First-principles data

Q: What does DFT-r2SCAN give for ZnSb4O9 (P2/c)?
A: The density is 6.24 g cm⁻³, the signed distance to the hull of all other phases (positive above) is 97 meV per atom and the cohesive energy is 4.09 eV per atom.

Task: estimate the optB86b-vdW result for ZnP2 (P63/mmc).
Answer: density 4.41 g cm⁻³, signed distance to the hull of all other phases (positive above) 333 meV per atom and density of states at the Fermi energy 0.37 per eV per atom
Experimentally, ZnP2 (phase not stated) has a density of 3.51 g/cm³.

Task: estimate the DFT-r2SCAN result for LiYMo2O8 (I-4).
Answer: density 4.73 g cm⁻³, signed distance to the hull of all other phases (positive above) 4 meV per atom and cohesive energy 5.91 eV per atom
Measurements on LiYMo2O8 (scheelite, I41/a) find a density of 4.67 g/cm³ (single crystal).

Task: estimate the r2SCAN+rVV10 result for ordered Mg0.8Zn0.2Se (I-4).
Answer: density 3.66 g cm⁻³, signed distance to the hull of all other phases (positive above) 27 meV per atom and cohesive energy 3.56 eV per atom

Task: estimate the DFT-r2SCAN result for MnAsO4 (P21/c).
Answer: density 4.47 g cm⁻³, signed distance to the hull of all other phases (positive above) -3 meV per atom and cohesive energy 4.56 eV per atom

Q: What does DFT-PBEsol give for Y2Te (I4/mmm)?
A: The density is 6.43 g cm⁻³, the signed distance to the hull of all other phases (positive above) is 48 meV per atom and the density of states at the Fermi energy is 0.81 per eV per atom.

Q: What does DFT-r2SCAN give for HgY2O4 (P-3m1)?
A: The density is 6.62 g cm⁻³, the signed distance to the hull of all other phases (positive above) is -18 meV per atom and the cohesive energy is 5.77 eV per atom.

Q: What does r2SCAN+rVV10 give for Sn2Ni2NbSc (R3m)?
A: The density is 7.55 g cm⁻³, the signed distance to the hull of all other phases (positive above) is -105 meV per atom and the cohesive energy is 5.22 eV per atom.

Task: estimate the r2SCAN+U result for MnSr2SbO6 (I4/m).
Answer: density 5.95 g cm⁻³ and signed distance to the hull of all other phases (positive above) -23 meV per atom

Q: What does DFT-r2SCAN give for ThNbSi3 (P63/mmc)?
A: The density is 7.20 g cm⁻³, the signed distance to the hull of all other phases (positive above) is -29 meV per atom, the cohesive energy is 5.94 eV per atom and the density of states at the Fermi energy is 0.31 per eV per atom.

Task: estimate the DFT-r2SCAN result for ordered Hf0.5Zr0.5O2 (P21).
Answer: density 8.20 g cm⁻³, signed distance to the hull of all other phases (positive above) 19 meV per atom and cohesive energy 7.66 eV per atom

Q: What does DFT-r2SCAN give for SrCaGe (Pnma)?
A: The density is 3.64 g cm⁻³, the signed distance to the hull of all other phases (positive above) is -32 meV per atom and the cohesive energy is 3.32 eV per atom.

Task: estimate the DFT-r2SCAN result for PbY3N2 (P63/mmc).
Answer: density 7.33 g cm⁻³, signed distance to the hull of all other phases (positive above) 26 meV per atom, cohesive energy 5.64 eV per atom and density of states at the Fermi energy 0.20 per eV per atom

Task: estimate the r2SCAN+U+rVV10 result for In2V2O7 (Pnma).
Answer: density 6.20 g cm⁻³ and signed distance to the hull of all other phases (positive above) 41 meV per atom

Q: What does DFT-r2SCAN give for GaAl4Sb5 (I-4)?
A: The density is 4.45 g cm⁻³, the signed distance to the hull of all other phases (positive above) is 2 meV per atom and the cohesive energy is 3.25 eV per atom.

Task: estimate the DFT-r2SCAN result for orthorhombic PtSi (Pnma).
Answer: density 12.29 g cm⁻³, signed distance to the hull of all other phases (positive above) -33 meV per atom, cohesive energy 5.85 eV per atom and density of states at the Fermi energy 0.22 per eV per atom
Experiment gives PtSi (Pnma) a density of 12.394 g/cm³ (MnP type, X-ray density).

Q: What does DFT-r2SCAN give for RuMg2Si2 (Immm)?
A: The density is 4.19 g cm⁻³, the signed distance to the hull of all other phases (positive above) is 83 meV per atom, the cohesive energy is 4.13 eV per atom and the density of states at the Fermi energy is 0.33 per eV per atom.

Task: estimate the DFT-r2SCAN result for ReAgF6 (R-3).
Answer: density 5.49 g cm⁻³, signed distance to the hull of all other phases (positive above) -21 meV per atom and cohesive energy 4.05 eV per atom

Task: estimate the DFT-r2SCAN result for ZnH3CPO4 (R-3).
Answer: density 3.04 g cm⁻³, signed distance to the hull of all other phases (positive above) 128 meV per atom and cohesive energy 4.38 eV per atom

Q: What does DFT-HSE06 give for Sc2SiTe (R-3m)?
A: The density is 4.43 g cm⁻³ and the signed distance to the hull of all other phases (positive above) is 41 meV per atom.

Q: What does DFT-r2SCAN give for Hf5Si3 (P63/mcm)?
A: The density is 11.08 g cm⁻³, the signed distance to the hull of all other phases (positive above) is 37 meV per atom, the cohesive energy is 6.56 eV per atom and the density of states at the Fermi energy is 0.36 per eV per atom.
In experiments on it, the density is 10.8 g/cm³ (D8_8 hexagonal, calculated from lattice constants).

Q: What does DFT-r2SCAN give for Al4Ti8C3O (P-3m1)?
A: The density is 4.14 g cm⁻³, the signed distance to the hull of all other phases (positive above) is 30 meV per atom, the cohesive energy is 5.83 eV per atom and the density of states at the Fermi energy is 0.35 per eV per atom.

Task: estimate the DFT-r2SCAN result for Bi3Te2S2 (C2/m).
Answer: density 6.67 g cm⁻³, signed distance to the hull of all other phases (positive above) 135 meV per atom and density of states at the Fermi energy 0.38 per eV per atom

Q: What does DFT-r2SCAN give for CdBeGe2As4 (I-4)?
A: The density is 5.24 g cm⁻³, the signed distance to the hull of all other phases (positive above) is 39 meV per atom and the cohesive energy is 3.17 eV per atom.

Task: estimate the DFT-r2SCAN result for PdSrAs (P63/mmc).
Answer: density 6.28 g cm⁻³, signed distance to the hull of all other phases (positive above) -47 meV per atom, cohesive energy 4.00 eV per atom and density of states at the Fermi energy 0.60 per eV per atom

Q: What does DFT-r2SCAN give for zinc-blende ZnS (F-43m)?
A: The density is 4.13 g cm⁻³, the signed distance to the hull of all other phases (positive above) is -601 meV per atom and the cohesive energy is 3.18 eV per atom.
Experiment gives it a density of 4.09 g/cm³ (β, 300 K) and a cohesive energy of 609 kJ/mol (zinc blende).

Q: What does DFT-HSE06 give for CuErO2 (R-3m)?
A: The density is 7.32 g cm⁻³ and the signed distance to the hull of all other phases (positive above) is -10 meV per atom.

Q: What does DFT-r2SCAN give for Ir2Ho2Si (Immm)?
A: The density is 12.76 g cm⁻³, the signed distance to the hull of all other phases (positive above) is 55 meV per atom and the density of states at the Fermi energy is 0.66 per eV per atom.

Q: What does DFT-r2SCAN give for RuCr8 (I4/mmm)?
A: The density is 7.34 g cm⁻³, the signed distance to the hull of all other phases (positive above) is 49 meV per atom, the cohesive energy is 3.75 eV per atom and the density of states at the Fermi energy is 0.26 per eV per atom.

Task: estimate the DFT-r2SCAN result for eta-Ni2W4C.
Answer: density 16.17 g cm⁻³, signed distance to the hull of all other phases (positive above) 2 meV per atom, cohesive energy 7.05 eV per atom and density of states at the Fermi energy 0.52 per eV per atom

Q: What does DFT-r2SCAN give for B2 BePd?
A: The density is 8.62 g cm⁻³, the signed distance to the hull of all other phases (positive above) is -42 meV per atom, the cohesive energy is 4.53 eV per atom and the density of states at the Fermi energy is 0.46 per eV per atom.
Experiment gives it a density of 8.54 g/cm³ (X-ray density).

Q: What does DFT-r2SCAN give for SnMnLi2Se4 (Pc)?
A: The density is 4.07 g cm⁻³, the signed distance to the hull of all other phases (positive above) is -8 meV per atom and the cohesive energy is 3.44 eV per atom.
Experimentally, SnMnLi2Se4 (orthorhombic) has a density of 4.126 g/cm³ (X-ray density).